DFT results

## clean In2O3(111) (bixbyite, space group Ia-3), surface In atom (bonded to 5 O, and to Cl of the adsorbate; 0.9 Å below the adsorbate-free surface's top heavy atom; one of 2 alike) beside reacted BCl3 (split into BCl2 (on O) and Cl (on In)), coverage 0.56 × 10¹⁴ cm⁻²
r2SCAN on r2SCAN+rVV10 geometries results
remark: other products may be lower
Bader effective charge of indium in the ground state: 1.91 e
Bader charge on In in the core-hole state, including the charge of the hole: 2.33 e

## non-crystalline In–Ga–Zn oxide with [In]:[Ga]:[Zn] = 1:1:4, Zn atom (bonded to 4 O; 3.56 Å from the defect) at an O vacancy with one H 2.9 Å away (charge -1; as H on metal; the missing O was bonded to 4 Zn; the metals nearest to the vacant site are Zn at 1.1 Å, Zn at 1.6 Å, Zn at 2.2 Å, Zn at 3.2 Å and Zn at 3.3 Å)
HSE06 on r2SCAN geometries results
remark: such values missed their lab check; a learned potential made the glass; metals trap two of the electrons, and in HSE06 such forms are almost never as stable as charge +1; includes a lasting rearrangement of the glass; the sign means little, as η is near 1
electric quadrupole interaction constant C_Q(⁶⁷Zn): -13.8 MHz

## wurtzite Al0.75Sc0.25N with Si on 6.25% of the cation sites and compensating vacancies on 2.08% of the cation sites, (0001) film at -2% biaxial strain, one quasi-random Al32Sc12Si3N48 cell, uniform polarization reversal through the layered hexagonal structure
r2SCAN+rVV10 results
remark: this method missed its lab check; real films switch at far lower fields
intrinsic Ec from the steepest slope of the path (forward): 34.6 MV/cm
intrinsic Ec from the steepest slope of the path (backward): 35.9 MV/cm

## hydroxylated monoclinic HfO2(-111), with 2.3 terminal OH and 2.3 bridging OH per nm², then modified (OH replaced by Cl: 0.8 per nm²), recoil ejection of Hf from the surface, kick along the outward normal to the Hf atom, which has 6 Hf-O and 1 Hf-Cl bonds to the surface and lies 1.91 Å below the highest atom, 1.31 nm² cell at 0 K, one trajectory after a recoil of 23.75 eV
r2SCAN molecular dynamics results
ejection angle from the surface normal as the HfClO(OH) clears the surface: 35 °
lateral KE of the ejected HfClO(OH) as it comes clear: 0.99 eV
rotational and vibrational kinetic energy of HfClO(OH) on leaving the surface: 2.95 eV
E_kin of the slab at the instant the ejected HfClO(OH) clears the surface: 3.89 eV
max. displacement in the slab as the HfClO(OH) group gets clear: 0.83 Å

## N_O point defect close to the interface of amorphous SiO2 on amorphous InGaZnO4, layer: amorphous SiO2, distance from interface 1: 5.5 Å, bonded atoms: 2 Si
HISS results
remark: one site in one model; includes a wider rearrangement of the stack; not converged with the cell's size; an unsure charge correction; the same calculation in HSE06 missed its lab check
(+5/+3) charge transition level above the VBM of amorphous InGaZnO4: 0.64 eV
(+3/+2) charge transition level above the VBM of amorphous InGaZnO4: 1.59 eV

## vacant O site near the interface of the ZrO2/SiO2 stack on the (001) face of Si, 0.8 Å into amorphous SiO2 from interface 3 (second SiO2/ZrO2 interface), site bonded to 1 Si and 2 Zr
TASK results
remark: one site in one model; a nearby site is lower; a lower state of another sort isn't counted; not converged with the cell's size; the same calculation in HSE06 missed its lab check
disproportionation energy U_eff for 2 D^q → D^(q+1) + D^(q−1), q = +1: -0.11 eV

## CH3CH(CH3)OH adsorbed on Ir(111) precovered with 1.9 (MeCp) per nm², 1.61 nm² cell
optB88-vdW//rev-vdW-DF2 results
remark: the same calculation in rev-vdW-DF2 missed its lab check on clean surfaces; the clean surface's cell may differ in width; it binds differently on the clean surface
adsorption energy difference from the bare surface (positive if weaker): 0.15 eV

## a-GaZnO (Ga:Zn = 5:1), O atom (neighbours Ga at 1.82 Å (which has 4 O), Ga at 1.91 Å (4 O), Ga at 2.06 Å (6 O); 2.67 Å from the defect) at an O vacancy (charge 0; the missing O was bonded to 3 Ga; nearest metals Ga at 1.6 Å, Ga at 1.6 Å, Ga at 2.3 Å, Ga at 3.3 Å and Ga at 3.7 Å), 1 eV broadening, energies calibrated against the measured ZnO peak
r2SCAN with a full core hole results
remark: not checked against measurements; a learned potential made the glass
absolute height of the 1st of 2 peaks in the oxygen K-edge absorption spectrum: 1.42 Mb
O K-edge XANES peak height (absolute cross section, 2nd of 2 peaks): 0.58 Mb